Simulation summary

[PET-OMat-S (machine-learned potential)] NiCu4 (space group I4/m), (110) surface, 4.0 Å film: surface energy σ = 1.82 J/m^2